{"formula": "tetragonal ZnPb2Te3", "sg": "I4/mmm", "case": "pressurized to 1 GPa", "xc": "r2SCAN", "mean atomic volume [Å3/atom]": 30.9}
{"formula": "cubic CuNiAl2", "sg": "Fm-3m", "xc": "EAM (force field)", "mean atomic volume [Å3/atom]": 13.7}